Computed values

When the (111) surface plane of HfZn$_{3}$ in Pm$\bar{3}$m, No. 221 is calculated with DFT (r2SCAN), the WF is 3.8 eV. We ran DFT (r2SCAN) on the (0001) surface plane of AgSn$_{2}$Te$_{3}$ in P$\bar{3}$m1, No. 164 and found that its WF is 4.8 eV.